thermal ALD of Mo on Mo(110) from Mo((CH3)3CN)2(N(CH3)2)2, then O2, then NH3 (doses: 10 Pa for 2 s then 100 Pa for 10 s then 100 Pa for 10 s, with 5 s purges) was studied in a mean-field microkinetic model on r²SCAN+rVV10//rev-vdW-DF2 (worse than guessing on published processes) (remark: this model missed its lab check; the model has no sink for the precursor's carbon, so any that stays limits growth; saturation is unsure, as dense layers rebuild the surface; no growth of Mo, with solid MoO2 favoured; that may be false, as this functional puts deposition too far uphill), where its net growth per cycle of molybdenum at a deposition temperature of 100 °C equals 0.00 atoms/nm², its net growth per cycle of molybdenum at a deposition temperature of 200 °C equals 0.00 atoms/nm², its net growth per cycle of molybdenum at a deposition temperature of 300 °C equals 0.00 atoms/nm² and its net growth per cycle of molybdenum at a deposition temperature of 400 °C equals 0.00 atoms/nm².